First-principles data

r2SCAN+U+rVV10 run on K2CuF4 (potassium tetrafluorocuprate(II)) [Cmce, #64], (401) slab finished: surface energy = 0.46 J/m2
DFT (r2SCAN) run on In3 Pd12 Ta1 (100) [I4/mmm, #139] finished: surface energy = 1.54 J/m2
r2SCAN+rVV10 run on Ba1 O3 W1 (100) [Pm-3m, #221] finished: surface energy = 1.55 J/m2
DFT (PBEsol) run on Sc3Si5 [P-62m], (11-21) surface finished: surface energy = 1.29 J/m2
DFT (r2SCAN) run on Ga2 O7 Si2 (100) [C2/c, #15] finished: surface energy = 0.87 J/m2
r2SCAN+rVV10 run on Eu1 Ni2 Sb2 (105) [I4/mmm, #139] finished: surface energy = 0.85 J/m2
r2SCAN+rVV10 run on B2 Ba1 Hf1 O6 (0001) [R-3c, #167] (remark: may be polar) finished: surface energy = 1.93 J/m2
DFT (r2SCAN) run on Fe1 Sc1 Si1 (102) [Pnma, #62] finished: surface energy = 1.90 J/m2
DFT (r2SCAN) run on Be2PbSnP4 [I-4], (116) surface (remark: may be polar) finished: surface energy = 0.88 J/m2
r2SCAN+rVV10 run on Be1 Bi1 Hf1 (001) [P4/nmm, #129] finished: surface energy = 0.21 J/m2
DFT (r2SCAN) run on PbZrO3 (lead zirconate) [I4/m, #87], (110) slab finished: surface energy = 0.31 J/m2
DFT (r2SCAN) run on Cd1 Ge2 Mg1 P4 (102) [I-4, #82] finished: surface energy = 0.80 J/m2
DFT (r2SCAN) run on Ge1 Hf2 (103) [I4/mcm, #140] finished: surface energy = 2.27 J/m2
DFT (r2SCAN) run on Cu6 Sn5 (11-1) [C2/c, #15] finished: surface energy = 0.92 J/m2
r2SCAN+U+rVV10 run on O5 Ti2 V1 (100) [C2/c, #15] finished: surface energy = 1.53 J/m2
DFT (r2SCAN) run on B1 Nb1 Ru1 (001) [Pmma, #51] finished: surface energy = 3.13 J/m2